First-principles data

[phonons at Γ and the response to a field (r²SCAN)] SrGa2S4 (strontium gallium sulfide) (space group Cccm): static permittivity entered in the AMSET transport calculation = 8.8, effective PO phonon energy ħω_PO = 31 meV
[phonons at Γ and the response to a field (r²SCAN+rVV10)] Ga4GeSb2Te (space group I-42m), temperature: 600, carriers: electrons, doping: 19: static permittivity entered in the AMSET transport calculation = 16.4, effective PO phonon energy ħω_PO = 24 meV
[phonons at Γ and the response to a field (r²SCAN)] Ag2MgSiSe3S (space group Cm): static permittivity entered in the AMSET transport calculation = 8.4, effective PO phonon energy ħω_PO = 31 meV
[phonons at Γ and the response to a field (r²SCAN+rVV10)] CuPN2 (space group I-42d): static permittivity entered in the AMSET transport calculation = 10.2, effective PO phonon energy ħω_PO = 98 meV
[phonons at Γ and the response to a field (r²SCAN+rVV10)] In2SbP (space group I-42d): static permittivity entered in the AMSET transport calculation = 15.1, effective PO phonon energy ħω_PO = 32 meV
[phonons at Γ and the response to a field (r²SCAN)] Cu2MgIn2S5 (space group Cm): static permittivity entered in the AMSET transport calculation = 10.2, effective PO phonon energy ħω_PO = 35 meV
[phonons at Γ and the response to a field (r²SCAN+rVV10)] Ta2Se9 (space group P-1): static permittivity entered in the AMSET transport calculation = 12.9, effective PO phonon energy ħω_PO = 12 meV
[phonons at Γ and the response to a field (r²SCAN)] Ta2Ni3Se8 (space group Pbam): static permittivity entered in the AMSET transport calculation = 16.3, effective PO phonon energy ħω_PO = 17 meV
[phonons at Γ and the response to a field (r²SCAN+rVV10)] MoTeSe (space group P-3m1): static permittivity entered in the AMSET transport calculation = 15.0, effective PO phonon energy ħω_PO = 29 meV
[phonons at Γ and the response to a field (r²SCAN+rVV10)] Bi4Ga2S9 (space group P-3c1): static permittivity entered in the AMSET transport calculation = 40.1, effective PO phonon energy ħω_PO = 33 meV
[phonons at Γ and the response to a field (r²SCAN)] Tl2MgSiTe4 (space group I-42m): static permittivity entered in the AMSET transport calculation = 26.9, effective PO phonon energy ħω_PO = 8 meV
[phonons at Γ and the response to a field (r²SCAN)] HgBeTe2 (space group I-42d), temperature: 600, bands: hse06, carriers: electrons, doping: 19: static permittivity entered in the AMSET transport calculation = 15.1, effective PO phonon energy ħω_PO = 13 meV
[phonons at Γ and the response to a field (r²SCAN+rVV10)] rucklidgeite (PbBi2Te4) (space group R-3m): static permittivity entered in the AMSET transport calculation = 87.9, effective PO phonon energy ħω_PO = 15 meV
[phonons at Γ and the response to a field (r²SCAN)] BaSiP2 (space group C2/c): static permittivity entered in the AMSET transport calculation = 23.5, effective PO phonon energy ħω_PO = 16 meV
[phonons at Γ and the response to a field (r²SCAN+rVV10)] Bi2Te2Se (space group R-3m), temperature: 600, bands: hse06, carriers: holes, doping: 19: static permittivity entered in the AMSET transport calculation = 60.2, effective PO phonon energy ħω_PO = 18 meV
[phonons at Γ and the response to a field (r²SCAN+rVV10)] Ga4SnSb2Te (space group I-42m), temperature: 900, carriers: electrons, doping: 19: static permittivity entered in the AMSET transport calculation = 17.4, effective PO phonon energy ħω_PO = 22 meV
[phonons at Γ and the response to a field (r²SCAN)] chalcopyrite magnesium germanium diarsenide: static permittivity entered in the AMSET transport calculation = 12.1, effective PO phonon energy ħω_PO = 37 meV
[phonons at Γ and the response to a field (r²SCAN)] BaSe2S (space group P-42_1m): static permittivity entered in the AMSET transport calculation = 12.8, effective PO phonon energy ħω_PO = 16 meV
[phonons at Γ and the response to a field (r²SCAN+rVV10)] CaBi2Se4 (space group R-3m), temperature: 900, carriers: electrons, doping: 19: static permittivity entered in the AMSET transport calculation = 33.3, effective PO phonon energy ħω_PO = 21 meV
[phonons at Γ and the response to a field (r²SCAN+rVV10)] HgZnSeS (space group R3m): static permittivity entered in the AMSET transport calculation = 14.1, effective PO phonon energy ħω_PO = 22 meV
[phonons at Γ and the response to a field (r²SCAN+U+rVV10)] PbCuAsO4 (space group P-1): static permittivity entered in the AMSET transport calculation = 12.7, effective PO phonon energy ħω_PO = 34 meV
[phonons at Γ and the response to a field (r²SCAN+rVV10)] sphalerite-type cadmium(II) telluride, temperature: 600, bands: hse06, carriers: electrons, doping: 19: static permittivity entered in the AMSET transport calculation = 10.4, effective PO phonon energy ħω_PO = 21 meV
[phonons at Γ and the response to a field (r²SCAN+rVV10)] La3InTe6 (space group Cmc21): static permittivity entered in the AMSET transport calculation = 14.4, effective PO phonon energy ħω_PO = 20 meV
[phonons at Γ and the response to a field (r²SCAN+rVV10)] Pb2Bi2Te4Se (space group P-3m1): static permittivity entered in the AMSET transport calculation = 101.4, effective PO phonon energy ħω_PO = 16 meV
[phonons at Γ and the response to a field (r²SCAN+rVV10)] MgCd2ZnSe4 (space group I-4): static permittivity entered in the AMSET transport calculation = 8.8, effective PO phonon energy ħω_PO = 28 meV
[phonons at Γ and the response to a field (r²SCAN)] TlGaTe2 (thallium gallium ditelluride) (space group I4/mcm): static permittivity entered in the AMSET transport calculation = 34.8, effective PO phonon energy ħω_PO = 8 meV
[phonons at Γ and the response to a field (r²SCAN+rVV10)] RbCu2TaTe4 (space group Ama2): static permittivity entered in the AMSET transport calculation = 9.6, effective PO phonon energy ħω_PO = 8 meV
[phonons at Γ and the response to a field (r²SCAN+rVV10)] AgCdAlTe3 (space group I-42d), temperature: 600, bands: hse06, carriers: electrons, doping: 19: static permittivity entered in the AMSET transport calculation = 9.9, effective PO phonon energy ħω_PO = 22 meV
[phonons at Γ and the response to a field (r²SCAN+rVV10)] Ag2In2Te3Se (space group C2): static permittivity entered in the AMSET transport calculation = 12.1, effective PO phonon energy ħω_PO = 20 meV
[phonons at Γ and the response to a field (r²SCAN)] RbLaS4 (space group P4/nbm): static permittivity entered in the AMSET transport calculation = 9.1, effective PO phonon energy ħω_PO = 23 meV
[phonons at Γ and the response to a field (r²SCAN+rVV10)] CsTeSe3 (space group P2_1/c): static permittivity entered in the AMSET transport calculation = 16.1, effective PO phonon energy ħω_PO = 14 meV
[phonons at Γ and the response to a field (r²SCAN+rVV10)] ScSb3Te6 (space group R-3m): static permittivity entered in the AMSET transport calculation = 55.0, effective PO phonon energy ħω_PO = 16 meV